Computed values

At the DFT-r2SCAN level, the point defect Nb_Si in orthorhombic silicon carbodiimide nitride in Aea2, No. 41 (remark: the spin is unsure) shows a no. of unpaired electrons for defect charge +1 of 0.0, a no. of unpaired electrons for defect charge 0 of 1, a no. of unpaired electrons for defect charge -1 of 2, a no. of unpaired electrons for defect charge -2 of 1, a Nb local moment for q = 0 (PAW sphere) of 0.72 μB and a Nb local moment for q = -1 (PAW sphere) of 1.41 μB.
According to DFT-HSE06, the point defect Re_Al in sapphire (alumina) (lowest formation energy configuration for each q) (remark: the supercell may bias an open shell's anisotropy; not checked against measurements) has a linear strain dependence of the formation energy under in-plane biaxial tension on (001), defect charge +1, Fermi level pinned at the valence band edge of -125 meV/% and a strain coefficient of the formation energy for uniaxial stress along [100], tension positive, charge state q = +1, EF = VBM of -44 meV/%.
At the LAK on r2SCAN geometries level, Cd-substituted InAlP2 (P-4m2, 3.12% of Al atoms replaced, dopant density 3.4×10²⁰ cm⁻³) (ordered alloy, periodically repeated neutral dopants, lattice constants fixed at the undoped r2SCAN values, no SOC) (remark: the same calculation in HSE06 missed its lab check) shows a m_opt,c of the pristine host under rigid-band hole doping to the same carrier concentration of 0.749 m₀ and a m*_opt ⊥ c (rigid-band model of the undoped host at the same hole density) of 0.591 m₀.
At the DFT-r2SCAN level, a nearest-neighbor V_Zn–Mg_Zn pair in monoclinic IGZO in P2/m, No. 10 (cation-ordered cell, M = 1 μB at charge +1, M = 0 μB at charge 0) (remark: one charge is never the lowest (negative U); the spin is unsure; this method missed its lab check) shows a (+1/0) defect level above the top of the valence band of 0.32 eV and a donor ionization energy (+1/0) of 1.47 eV.
At the harmonic transition-state theory on optB88-vdW//rev-vdW-DF2 level, the surface reaction NH3_ads → NH2_ads + H_ads on Mo(321) with 14.4 × 10¹⁴ cm⁻² of preadsorbed NH (1.11 nm² of surface per periodic cell) (remark: the same calculation in rev-vdW-DF2 missed its lab check on clean surfaces' barriers; the search may have missed a lower arrangement of the layer) shows a log10 of the forward rate coefficient in s⁻¹ at 200 °C of 8.1, a log10 of the forward rate coefficient in s⁻¹ at 300 °C of 8.9, a log10 of the forward rate coefficient in s⁻¹ at 400 °C of 9.4 and a log10 of the reverse rate constant in s⁻¹ at 300 °C, per site at unit coverages of -2.9.
At the rev-vdW-DF2 level, an ordered monolayer of the amine C8H19N (R-NH2 → RNH2*, R = octyl) on clean Ti(0001) (Γ = 3.85 molecules nm⁻², 2/cell) (remark: this kind of calculation missed its lab check; r2SCAN+rVV10's magnetism here may be an artefact; such changes were mostly too negative; without spin, though the layer may be magnetic) shows a coating-induced work function change of -2.42 eV.
According to r2SCAN+rVV10, the reaction AsH2C(CH3)3(g) → AsHC(CH3)3* + H* (dissociative adsorption; AsHC(CH3)3 goes to the Ga atom and H to the Sb atom) at two bonded surface atoms (bare Ga and bare Sb) on clean (110) face of GaSb (cell cross-section 1.58 nm² parallel to the surface) has a Bader net atomic charge on the reacting Sb atom, transition state of -0.24 e, a Bader net atomic charge on the reacting Ga atom, transition state of 0.40 e, a Bader net atomic charge on the reacting As atom, transition state of 0.30 e and a Bader net atomic charge on the reacting H atom, transition state of -0.11 e.
At the PBEsol on HSE06 geometries level, La on Hf's site next to interstitial H in HfZrO4 in Pc (polar orthorhombic phase, Hf and Zr in alternate (001) planes, charge -1, spin 1/2, about C1 symmetry, nucleus: Zr with 7 O at 2.07 to 2.30 Å, with the most spin) (remark: hardly checked against measurements for such a metal; this charge is never the stable one; the orbital term is left out, and may be large; the isotropic part lacks core polarization) shows a ⁹¹Zr anisotropic hyperfine coupling constant b (A∥ = a + 2b) of -14.7 MHz.
At the r2SCAN+rVV10 level, a bilayer of GaSe-type GaInTe2 (Te-In-Ga-Te from the bottom) on GaSe-type GaInTe2 (Te-Ga-In-Te from the bottom) in AbbA CbbC stacking (stacking order: bottom → top, anions: uppercase) (remark: not checked against measurements) shows a VBM relative to the vacuum level above (at 0.15 of the way from Γ to K) of -5.184 eV, a VBM weight on layer 1 from the bottom of 50 %, a VBM weight on layer 2 from the bottom of 50 %, an EC(Γ) − E_vac,top of -3.876 eV, a contribution of layer 1 from the bottom to the conduction band minimum of 50 % and a contribution of layer 2 from the bottom to the conduction band minimum of 50 %.
According to BEEF-vdW on rev-vdW-DF2 geometries, an ordered monolayer of the carboxylic acid C11H5F17O2 (R-COOH → RCOO* + ½ H2, R = 1H,1H,2H,2H-perfluorodecyl) on unmodified NiAl (110) surface (Γ = 3.46 molecules nm⁻², 2/cell) (remark: this kind of calculation missed its lab check; such changes were mostly too negative) has a coating-induced work function change of 0.18 eV.
According to rev-vdW-DF2, the reaction Ta(CH3)2* → Ta(CH2)(CH3)* + H* on N-terminated ε-TaN(10-11) (remark: this method puts whole depositions too far uphill) has an energy of reaction with all species adsorbed separately of -0.73 eV.
At the HSE06 on r2SCAN geometries level, an O atom (bonded to 3 Ga; 2.68 Å from the defect) at an O vacancy with one H 2.9 Å away (charge -1; as H on metal; the missing O was bonded to 4 Ga; the metals nearest to the vacant site are Ga at 1.4 Å, Ga at 1.5 Å, Ga at 2.4 Å, Ga at 3.5 Å and Ga at 3.8 Å) in amorphous indium gallium oxide with an atomic In:Ga ratio of 1:5 (remark: such values missed their lab check; a learned potential made the glass; metals trap two of the electrons, and in HSE06 such forms are almost never as stable as charge +1) shows a C_Q (e²qQ/h) of ¹⁷O of 5.72 MHz.